First-principles data

the gas-phase reaction Se(OtBu)2 + NH3 → Se(NH2)(OtBu) + tBuOH by PBE0-D3(BJ)//ωB97M-V (remark: not checked against measurements; the barrier from the reactants' complex may be much higher) → H_TS − ΣH(separated reactants) at 298 K, one step 137.8 kJ/mol
gas-phase reaction Te(iPr)2 + H2O → Te(iPr)(OH) + C3H8 by CCSD(T)//PBE0-D3(BJ) (remark: not checked against measurements; the barrier from the reactants' complex may be much higher) → H_TS − ΣH(separated reactants) at 298 K, one step 251.8 kJ/mol
gas-phase reaction SnMe4 + H2O → SnMe3(OH) + CH4 by CCSD(T)//PBE0-D3(BJ) (remark: not checked against measurements; the barrier from the reactants' complex may be much higher) → H_TS − ΣH(separated reactants) at 298 K, one step 148.3 kJ/mol
the gas-phase reaction HfCp2Cl2 + B(OH)(OSiH3)2 → Hf(OB(OSiH3)2)Cp2Cl + HCl, second reactant: a molecular model of boron's hydroxyl; surface modeled: silica by ωB97M-V//ωB97X-D3(BJ) (remark: not checked against measurements) → ΔH‡ (298 K, singlet path, vs. separated reactants) 18.5 kJ/mol
gas-phase reaction B(OEt)3 + H2O → B(OH)(OEt)2 + EtOH by ωB97M-V//PBE0-D3(BJ) (remark: not checked against measurements; the barrier from the reactants' complex may be much higher) → H_TS − ΣH(separated reactants) at 298 K, one step 90.0 kJ/mol, single-step Gibbs energy of the transition state relative to separated reactants at 298 K and 1 bar 136 kJ/mol, single-step Gibbs energy of the transition state relative to separated reactants at 500 K and 1 bar 167 kJ/mol, single-step Gibbs energy of the transition state relative to separated reactants at 700 K and 1 bar 198 kJ/mol
the gas-phase reaction Si(NHEt)(NMe2)3 → Si(NH2)(NMe2)3 + C2H4 by CCSD(T)//PBE0-D3(BJ) (remark: not checked against measurements) → enthalpy of activation at 298 K (one step) 289.8 kJ/mol
gas-phase protolysis Ni(CH2CHCH2)Cp + HCl → NiCpCl + CH3CHCH2 by PBE0-D3(BJ)//ωB97X-D3(BJ) (remark: the same calculation in ωB97M-V missed its lab check on activation energies) → enthalpy of activation at 298 K (triplet pathway, from separated reactants) 63.3 kJ/mol
gas-phase reaction BH2(NiPr2) → BH + HNiPr2 by PBE0-D3(BJ) (remark: not checked against measurements; the saddle lies below the separated products) → enthalpy of activation at 298 K (one step) 431.1 kJ/mol, one-step activation entropy at 298 K and 1 bar 3 J/(mol K)